Simulation summary

| compound | symmetry | case | observed | functional | remark | result |
|---|---|---|---|---|---|---|
| ordered YTa0.5Nb0.5O4 | C2, monoclinic | neutral O_i, 24-atom host supercell | - | DFT-PBE | - | maximum atomic displacement in the host lattice 0.859 Å |
| t-hafnium dioxide | - | - | HfO2 (phase not stated): formation enthalpy = -1113 kJ/mol (298 K) | PW91 | doubtful: it includes the strain energy of another functional's geometry | formation energy -3.58 eV atom⁻¹ |